With harmonic transition-state theory on r2SCAN+rVV10//rev-vdW-DF2, we obtain for NH₂* dissociation to NH* + H* at the (110) surface of molybdenum (remark: the same calculation in rev-vdW-DF2 missed its lab check on barriers) a base-10 logarithm of the forward reaction rate constant in s⁻¹ at 200 °C of 9.5, a base-10 logarithm of the forward reaction rate constant in s⁻¹ at 300 °C of 10.1, a base-10 logarithm of the forward reaction rate constant in s⁻¹ at 400 °C of 10.6 and a log10 of the reverse rate constant in s⁻¹ at 300 °C, per site at unit coverages of 0.0.